DFT results

We ran DFT (r2SCAN) on the Σ11 (554)/(-1-18)[1-10] asymmetric tilt grain boundary in bcc Ta (remark: not checked against measurements) and found that its work of cleaving the perfect crystal on the boundary's planes is 5.79 J/m².